Relaxed structures from a DFT study of the reaction BH2* + H* → BH* + H2(g) (elimination from an adsorbed fragment; the group's H leaves with the other site's H) at neighbouring atoms of two dimers in one row (Si-BH2 and Si-H) on otherwise H-covered Si(001)-2×1

They can include metastable forms and reference structures, such as a clean host or a free molecule. Learned potentials proposed many of the starting structures, and made any amorphous part.

A slab (BH49Si112), relaxed in r2SCAN+rVV10 with the first 64 atoms held:
162
Lattice="15.3748 0 0 0 15.3748 0 0 0 27.5" pbc="T T F"
H 1.922 0.789 6
H 5.766 0.789 6
H 9.609 0.789 6
H 13.453 0.789 6
H 1.922 3.055 6
H 5.766 3.055 6
H 9.609 3.055 6
H 13.453 3.055 6
H 1.922 4.633 6
H 5.766 4.633 6
H 9.609 4.633 6
H 13.453 4.633 6
H 1.922 6.899 6
H 5.766 6.899 6
H 9.609 6.899 6
H 13.453 6.899 6
H 1.922 8.476 6
H 5.766 8.476 6
H 9.609 8.476 6
H 13.453 8.476 6
H 1.922 10.742 6
H 5.766 10.742 6
H 9.609 10.742 6
H 13.453 10.742 6
H 1.922 12.32 6
H 5.766 12.32 6
H 9.609 12.32 6
H 13.453 12.32 6
H 1.922 14.586 6
H 5.766 14.586 6
H 9.609 14.586 6
H 13.453 14.586 6
Si 1.922 1.922 6.968
Si 5.766 1.922 6.968
Si 9.609 1.922 6.968
Si 13.453 1.922 6.968
Si 1.922 5.766 6.968
Si 5.766 5.766 6.968
Si 9.609 5.766 6.968
Si 13.453 5.766 6.968
Si 1.922 9.609 6.968
Si 5.766 9.609 6.968
Si 9.609 9.609 6.968
Si 13.453 9.609 6.968
Si 1.922 13.453 6.968
Si 5.766 13.453 6.968
Si 9.609 13.453 6.968
Si 13.453 13.453 6.968
Si 0 1.922 8.327
Si 3.844 1.922 8.327
Si 7.687 1.922 8.327
Si 11.531 1.922 8.327
Si 0 5.766 8.327
Si 3.844 5.766 8.327
Si 7.687 5.766 8.327
Si 11.531 5.766 8.327
Si 0 9.609 8.327
Si 3.844 9.609 8.327
Si 7.687 9.609 8.327
Si 11.531 9.609 8.327
Si 0 13.453 8.327
Si 3.844 13.453 8.327
Si 7.687 13.453 8.327
Si 11.531 13.453 8.327
Si 3.875 0.001 9.681
Si 7.655 0.001 9.681
Si 11.571 0.002 9.679
Si 15.344 0 9.683
Si 3.877 3.843 9.682
Si 7.656 3.844 9.682
Si 11.572 3.841 9.677
Si 15.347 3.843 9.682
Si 3.875 7.689 9.684
Si 7.654 7.689 9.687
Si 11.558 7.693 9.69
Si 15.341 7.688 9.685
Si 3.875 11.53 9.685
Si 7.654 11.529 9.688
Si 11.553 11.525 9.693
Si 15.34 11.531 9.684
Si 9.616 0.002 10.944
Si 9.618 3.835 10.944
Si 1.923 0 10.958
Si 1.925 3.845 10.959
Si 1.921 7.689 10.96
Si 9.603 7.695 10.973
Si 1.92 11.53 10.959
Si 9.598 11.509 10.982
Si 5.763 0.005 11.119
Si 13.456 0 11.124
Si 5.765 3.845 11.122
Si 13.459 3.84 11.119
Si 5.763 7.696 11.126
Si 13.451 7.69 11.127
Si 5.763 11.529 11.127
Si 13.45 11.532 11.125
Si 1.924 1.922 12.273
Si 9.614 1.919 12.267
Si 1.925 5.766 12.275
Si 9.625 5.753 12.253
Si 1.922 9.61 12.277
Si 9.591 9.593 12.339
Si 1.924 13.453 12.274
Si 9.621 13.458 12.255
Si 5.765 1.924 12.524
Si 13.457 1.921 12.525
Si 5.752 5.771 12.518
Si 13.463 5.76 12.516
Si 5.762 9.611 12.54
Si 13.453 9.614 12.531
Si 5.76 13.458 12.515
Si 13.456 13.454 12.527
Si 7.8 5.75 13.715
Si 7.802 13.482 13.725
Si 0.112 1.922 13.767
Si 3.736 1.923 13.767
Si 7.799 1.927 13.758
Si 11.424 1.919 13.762
Si 0.111 5.764 13.764
Si 3.733 5.769 13.775
Si 11.436 5.752 13.752
Si 0.109 9.611 13.769
Si 3.731 9.607 13.775
Si 7.755 9.623 13.847
Si 11.43 9.611 13.79
Si 0.112 13.453 13.768
Si 3.736 13.453 13.768
Si 11.423 13.455 13.761
Si 0.72 0 14.987
Si 3.128 0 14.987
Si 8.406 0.007 14.975
Si 10.813 0 14.982
Si 0.718 3.843 14.986
Si 3.127 3.843 14.988
Si 8.409 3.85 14.972
Si 10.817 3.84 14.979
Si 8.477 7.558 15.027
Si 0.71 7.686 14.985
Si 3.117 7.688 14.996
Si 10.865 7.666 14.993
Si 0.72 11.532 14.989
Si 3.129 11.532 14.991
Si 10.81 11.542 14.993
Si 8.399 11.598 14.986
H 6.152 8.603 15.949
B 7.341 8.703 16.07
H 0.184 0.001 16.38
H 3.664 0.001 16.38
H 11.347 0.001 16.377
H 0.181 3.844 16.379
H 3.662 3.842 16.382
H 11.349 3.845 16.374
H 7.866 3.865 16.362
H 11.415 7.646 16.381
H 0.169 7.683 16.377
H 3.636 7.684 16.394
H 0.182 11.533 16.382
H 3.665 11.534 16.384
H 11.339 11.56 16.389
H 7.876 11.745 16.37
H 7.861 15.365 16.365
H 7.808 9.461 16.86

A slab (BH47Si112), relaxed in r2SCAN+rVV10 with the first 64 atoms held:
160
Lattice="15.3748 0 0 0 15.3748 0 0 0 27.5" pbc="T T F"
H 1.922 0.789 6
H 5.766 0.789 6
H 9.609 0.789 6
H 13.453 0.789 6
H 1.922 3.055 6
H 5.766 3.055 6
H 9.609 3.055 6
H 13.453 3.055 6
H 1.922 4.633 6
H 5.766 4.633 6
H 9.609 4.633 6
H 13.453 4.633 6
H 1.922 6.899 6
H 5.766 6.899 6
H 9.609 6.899 6
H 13.453 6.899 6
H 1.922 8.476 6
H 5.766 8.476 6
H 9.609 8.476 6
H 13.453 8.476 6
H 1.922 10.742 6
H 5.766 10.742 6
H 9.609 10.742 6
H 13.453 10.742 6
H 1.922 12.32 6
H 5.766 12.32 6
H 9.609 12.32 6
H 13.453 12.32 6
H 1.922 14.586 6
H 5.766 14.586 6
H 9.609 14.586 6
H 13.453 14.586 6
Si 1.922 1.922 6.968
Si 5.766 1.922 6.968
Si 9.609 1.922 6.968
Si 13.453 1.922 6.968
Si 1.922 5.766 6.968
Si 5.766 5.766 6.968
Si 9.609 5.766 6.968
Si 13.453 5.766 6.968
Si 1.922 9.609 6.968
Si 5.766 9.609 6.968
Si 9.609 9.609 6.968
Si 13.453 9.609 6.968
Si 1.922 13.453 6.968
Si 5.766 13.453 6.968
Si 9.609 13.453 6.968
Si 13.453 13.453 6.968
Si 0 1.922 8.327
Si 3.844 1.922 8.327
Si 7.687 1.922 8.327
Si 11.531 1.922 8.327
Si 0 5.766 8.327
Si 3.844 5.766 8.327
Si 7.687 5.766 8.327
Si 11.531 5.766 8.327
Si 0 9.609 8.327
Si 3.844 9.609 8.327
Si 7.687 9.609 8.327
Si 11.531 9.609 8.327
Si 0 13.453 8.327
Si 3.844 13.453 8.327
Si 7.687 13.453 8.327
Si 11.531 13.453 8.327
Si 15.338 0 9.686
Si 3.883 3.847 9.694
Si 7.654 3.846 9.692
Si 15.338 3.844 9.686
Si 11.547 3.85 9.7
Si 3.865 7.678 9.669
Si 7.66 7.686 9.679
Si 11.577 7.679 9.674
Si 15.348 7.685 9.679
Si 3.865 11.54 9.669
Si 7.66 11.533 9.679
Si 11.576 11.539 9.674
Si 15.348 11.534 9.679
Si 3.883 15.371 9.694
Si 7.654 15.372 9.692
Si 11.546 15.368 9.7
Si 9.625 7.669 10.941
Si 9.625 11.55 10.941
Si 1.92 0.001 10.958
Si 1.92 3.843 10.958
Si 9.589 3.863 10.997
Si 1.923 7.685 10.957
Si 1.923 11.534 10.957
Si 9.589 15.356 10.997
Si 13.447 0.001 11.13
Si 13.447 3.843 11.13
Si 5.776 3.854 11.149
Si 5.75 7.662 11.089
Si 13.464 7.679 11.116
Si 13.464 11.54 11.115
Si 5.751 11.556 11.089
Si 5.776 15.365 11.149
Si 9.718 9.609 12.205
Si 1.918 1.922 12.276
Si 9.595 1.922 12.292
Si 1.918 5.764 12.274
Si 9.574 5.799 12.332
Si 1.944 9.609 12.269
Si 9.574 13.42 12.332
Si 1.918 13.454 12.274
Si 5.714 9.609 12.411
Si 5.768 1.922 12.541
Si 13.442 1.922 12.536
Si 13.449 5.766 12.531
Si 13.505 9.609 12.494
Si 13.449 13.452 12.531
Si 5.776 5.788 12.559
Si 5.776 13.43 12.559
Si 7.794 9.61 13.47
Si 11.495 9.609 13.724
Si 0.105 1.922 13.769
Si 3.731 1.922 13.77
Si 7.791 1.922 13.795
Si 11.409 1.922 13.783
Si 0.108 5.767 13.77
Si 3.73 5.766 13.767
Si 11.42 5.772 13.781
Si 0.135 9.609 13.759
Si 3.756 9.609 13.765
Si 11.42 13.446 13.781
Si 0.108 13.451 13.77
Si 3.73 13.452 13.767
Si 7.774 5.878 13.886
Si 7.774 13.341 13.886
Si 0.716 0 14.988
Si 3.124 -0.001 14.988
Si 0.715 3.844 14.988
Si 3.124 3.845 14.989
Si 8.392 3.872 15.018
Si 10.804 3.852 15.001
Si 0.729 7.69 14.985
Si 3.138 7.69 14.985
Si 10.858 7.728 14.964
Si 8.472 7.886 15.041
Si 8.472 11.333 15.04
Si 0.729 11.529 14.985
Si 3.138 11.529 14.985
Si 10.858 11.49 14.965
Si 8.391 15.346 15.018
Si 10.804 15.367 15.001
B 7.618 9.609 15.591
H 6.431 9.609 15.771
H 7.889 0.022 16.424
H 0.18 3.845 16.382
H 3.66 3.847 16.382
H 7.89 3.82 16.424
H 11.345 3.85 16.392
H 0.192 7.701 16.378
H 3.675 7.693 16.377
H 11.407 7.757 16.353
H 0.192 11.516 16.378
H 3.675 11.526 16.378
H 11.407 11.462 16.353
H 0.181 15.373 16.382
H 3.66 15.372 16.382
H 11.344 15.369 16.393
